Computed values

Calculations on the ligand exchange [Co(H2O)6]²⁺ + C6H4O2²⁻ ⇄ [Co(C6H4O2)(H2O)4]⁰ + 2 H2O in aqueous medium (ligand, in any protonation state: catecholate) with PBE0-D3(BJ)/SMD//B3LYP-D4 with 12 explicit outer waters (remark: the same calculation in ωB97M-V/SMD missed its lab check; the method's mean absolute error on like measurements is 2.2 log units) yield a log10 of the binding constant at 25 °C of 16.1.
Calculations on one impact of a neutral 25 eV Ar atom on fluorinated monoclinic HfO2(-111) at a coverage of 18.3 F nm⁻² (incident along the normal, aimed at a point 0.1 Å from the highest Hf atom, on a line that passes 0.54 Å from F 1.8 Å above the top and 0.10 Å from Hf at the top, slab at 0 K) with r²SCAN+rVV10 on r²SCAN geometries (remark: not checked against measurements; one trajectory, not a mean) yield a lasting energy change (of the relaxed slab and whatever left it, at rest, over the untouched slab and the free projectile) of 1.26 eV.
With optB88-vdW//rev-vdW-DF2, we obtain for Ta(HCl)(NH)Cl4* decomposition to Ta(NH)Cl4* and HCl* over the N-terminated (10-11) facet of epsilon-TaN (remark: the same calculation in rev-vdW-DF2 missed its lab check; a lower path, on which other bonds change too, may exist; a reactant or product has no intact minimum; further bonds break past the saddle) an activation barrier from the adsorbed reactant of 0.66 eV.
With DFT (r2SCAN), we obtain for the recoil ejection of H from the surface of amorphous SiO2 with 4.1 Si-CH3 per nm² (kick along the outward normal to the H atom, which has 1 H-C bond to the surface and is outermost, 1.45 nm² cell at 0 K) (remark: not checked against measurements; a learned potential made the glass) a frozen-atom removal energy (to take neutral H far away with every atom frozen) of 4.81 eV.